Calculated properties

Crystal; Case; Method; Remark; Al segregation energy ΔE_seg (mid-film reference, negative when energetically preferred) [eV per Al]
freestanding HfO2 membrane with (-111) faces and 6 cation layers, derived from the monoclinic P21/c polymorph; with 2 H2O taken up on each face, doped with 1 Al for Hf and 1 interstitial H per 44 Å² cell, dopants in the second cation layer; LDA on r2SCAN+rVV10 geometries; the same calculation in r2SCAN+rVV10 missed its lab check; -0.177
freestanding ZrO2 membrane with (001) faces and 6 cation layers, derived from the monoclinic P21/c polymorph; 2×1 cell, bare, 1 Al_Zr + 1 H_i per 54 Å² cell, dopants in the outermost cation layer; one-shot HSE06 on r2SCAN+rVV10 orbitals and geometries; "the same calculation in r2SCAN+rVV10 missed its lab check; includes a lasting rearrangement of the host"; -1.678